First-principles data

- strontium pyrovanadate in C2/m, p-type transport: HSE06 + spin-orbit coupling 300 K Seebeck coefficient when doped to 1e+18 carriers per cubic centimeter 664 μV K⁻¹, 300 K Seebeck coefficient when doped to 1e+19 carriers per cubic centimeter 466 μV K⁻¹, 300 K Seebeck coefficient when doped to 1e+20 carriers per cubic centimeter 273 μV K⁻¹, 300 K Seebeck coefficient when doped to 1e+21 carriers per cubic centimeter 115 μV K⁻¹
- BaC2O2N2 in R-3c: DFT-r2SCAN mass-specific isochoric heat capacity at 298 K 0.441 kJ/(kg K)
- potassium thallium bromide KTlBr4 in Pnna: r2SCAN and r2SCAN+rVV10 ε_∞ 3.54, ionic permittivity 3.41, n 1.88, birefringence 0.008, below-gap reflectance 0.094, high-frequency polarizability α_∞ 23.0 Å³ per formula unit
- cesium silver niobium sulfide Cs2AgNbS4 in Fddd, electron carriers: HSE06 + spin-orbit coupling 600 K Seebeck coefficient when doped to 1e+18 carriers per cubic centimeter -747 μV K⁻¹, 600 K Seebeck coefficient when doped to 1e+19 carriers per cubic centimeter -549 μV K⁻¹, 600 K Seebeck coefficient when doped to 1e+20 carriers per cubic centimeter -351 μV K⁻¹, 600 K Seebeck coefficient when doped to 1e+21 carriers per cubic centimeter -157 μV K⁻¹
- barium strontium zinc phosphide BaSrZnP2 in Cmc2_1: DFT-r2SCAN (remark: signs depend on the cell's orientation) SHG tensor component d32 -9.90 pm/V, SHG tensor component d33 -7.02 pm/V, SHG tensor component d31 2.19 pm/V
- alpha-ZnP2O6 in C2/c: DFT-r2SCAN linear thermal expansion coefficient α_a at 300 K 9.9 ×10⁻⁶ K⁻¹, b-axis CTE at 300 K 17.3 ×10⁻⁶ K⁻¹, linear thermal expansion coefficient along the c axis at 300 K -0.8 ×10⁻⁶ K⁻¹; vs lab value: ZnP2O6 (amorphous): linear thermal expansion coefficient 7.3 10⁻⁶/K (glass, below glass transition, heated at 5 K/min), linear thermal expansion coefficient 5.8 10⁻⁶/K
- RuO2F in Pnna, 300 K: DFT-r2SCAN 100 × F_cubic/F_harmonic at classical thermal displacements 17, four-phonon scattering as a percentage of all scattering of heat-carrying phonons 13, percentage of lattice thermal conductivity from wave-like tunnelling 3
- cesium mercury selenide Cs2HgSe2 in Pbam, electron carriers: r2SCAN + spin-orbit coupling max. power factor/τ (T = 300 K) 6.3 ×10¹⁰ W/(m K² s), max. power factor/τ (T = 600 K) 15 ×10¹⁰ W/(m K² s), max. power factor/τ (T = 900 K) 23 ×10¹⁰ W/(m K² s)